| compound | symmetry | case | method | relative change in volume ΔV/V0 [%] |
|---|---|---|---|---|
| AlB2As3 | P-6m2, No. 187 | under 4 GPa | PBE+D3(BJ) | -6.984 |
| MnVAsP | P3m1, No. 156 | under 4.5 GPa | DFT-PBEsol | -3.020 |
| ZrWO2 | P-6 | at 4 GPa | DFT-PBE | -1.788 |
| ScNbFe4 | P-6m2, No. 187 | under 2.5 GPa | DFT-PBE | -1.610 |
| TaCo3 | R-3m, No. 166 | under 10 GPa | DFT-PBEsol | -3.323 |
| MnCo3Ni | R3m, No. 160 | under 2 GPa | DFT-PBEsol | -0.829 |
| beta-tridymite SiO2 | P63/mmc | at 4 GPa | DFT-r2SCAN | -2.396 |
| Ba2HfZrTe6 | P-3m1, No. 164 | under 2 GPa | DFT-PBE | -5.416 |
| TaNbSeSTe2 | P3m1, No. 156 | under 4 GPa | r2SCAN+D3(BJ) | -7.368 |
| PtNiSi | P63/mmc | at 2.5 GPa | DFT-PBEsol | -1.005 |
| Sb2B3N5 | R3m, No. 160 | under 10 GPa | DFT-PBEsol | -4.782 |
| Li2Mg2CO | R3m, No. 160 | under 6 GPa | DFT-PBEsol | -6.582 |